Simulation summary

| Formula | Space group | observed | Functional | Remark | Result |
|---|---|---|---|---|---|
| FeK2F4 | I4/mmm, tetragonal | Néel temperature 63 K (neutron diffraction) | r²SCAN+U fit to orders, Monte Carlo | - | Néel temperature by the fit to orders 45 K |
| N4S4F4 | P-42_1c, tetragonal | - | r²SCAN+D4 | - | net moment 0.00 μB per atom |
| AgCaBa | Pnma, orthorhombic | - | DFT-r2SCAN | - | density 4.25 g/cm³; energy above competing phases 31 meV/atom; cohesive energy 2.51 eV/atom; states at Fermi level 0.75 per eV per atom |
| thortveitite-type scandium disilicate | - | - | DFT-r2SCAN | - | calculated least direct gap 5.12 eV |
| RuKO3 | Cmcm, orthorhombic | - | DFT-PBE | - | volume 13.8 Å³ per atom |
| CsNbF6 | R3m | - | DFT-PBE | - | density 1.86 g/cm³; energy above competing phases 35 meV/atom; cohesive energy 5.00 eV/atom |
| PuF4 (plutonium tetrafluoride) | Ccc2, orthorhombic | - | DFT-r2SCAN | - | net moment 0.80 μB per atom |
| ReCaSr2O6 | P2_1/c, monoclinic | - | DFT-r2SCAN | the magnetic order is undecided | net moment 0.10 μB per atom |